According to SCAN, a sheet of Hf2ZrTiN4Br4 in Fmm2 (2 layers) has a calculated lowest direct bandgap of 1.512 eV. According to PBE+D3(BJ), a neutral W vacancy in 2H-WS2 in P63/mmc (24-atom cell, S-rich) has a defect formation enthalpy ΔH_f of 3.60 eV. At the LDA level, a (100) slab of SiGeC2 in P-4m2 (4.7 Å film with H-terminated surfaces) (remark: doubtful: it includes the strain energy of another functional's geometry) shows a surface formation energy with respect to the bulk and H2 molecules of -0.326 J m-2. According to r2SCAN, a (10-11) slab of titania (TiO2) in P6222 (7.8 Å thick) has a calculated bandgap energy of 3.86 eV. In the lab, bulk TiO2 (anatase, I41/amd) shows a band gap of 3.3 eV (298 K, stated as direct). According to PBE, a neutral Hf monovacancy (site 2 of 2) in hafnium monocarbide (HfC) in P63mc (32-atom host supercell, C-rich regime) has a defect formation enthalpy ΔH_f of 7.49 eV. At the SCAN level, ZrRuO4 in I41md (remark: doubtful: it includes the strain energy of another functional's geometry) shows a formation energy from the elements of -2.39 eV per atom. At the PBE level, GeSi5C5Sn in Cm shows a calculated energy of the lowest unoccupied state relative to the highest occupied state of 0.162 eV. According to PET-OMAD-S (machine-learned potential), MoW2Sn6 in C222 has a formation energy from the elements of 0.31 eV per atom.